Task: estimate the PBEsol at r2SCAN's lattice result for the sulfur–zinc complex (SAs–ZnGa) in ZB GaAs (trigonal C_3v center, charge q = 0).
Answer: mean S–Ga distance over 3 neighbors of the defect S atom in a 64-site cell with one k-point 2.442 Å